With PBEsol, we obtain for Sc2ZnPb (P4/mmm, tetragonal) (remark: without LO-TO splitting) a top zone-centre optical mode of 222 cm-1. Calculations on Sr2CaHf3O9 (P4/mmm, tetragonal) with SevenNet-l3i5 (machine-learned potential) yield a B_0 of 166 GPa. Calculations on HfSi3CGe3 (Pmm2, orthorhombic) with PW91 (remark: doubtful: it includes the strain energy of another functional's geometry) yield a formation energy from the elements of 0.10 eV per atom. Calculations on LiSbO2 (P3m1, trigonal) (external pressure of 2 GPa) with PBE+D3(BJ) (remark: doubtful) yield a lattice parameter c of 4.547 Å, a shortest Sb nearest-neighbour distance of 1.988 Å and a longest Sb–neighbour distance in the first coordination sphere of 1.988 Å.